Calculated properties

| formula | functional | work of separation [J/m²] | shortest distance across [Å] | interface dipole [eV] |
|---|---|---|---|---|
| P42/nmc HfO2(001) on Fm-3m SrO(100), fit 2 | r²SCAN+rVV10 | 0.843 | 1.96 | 1.86 |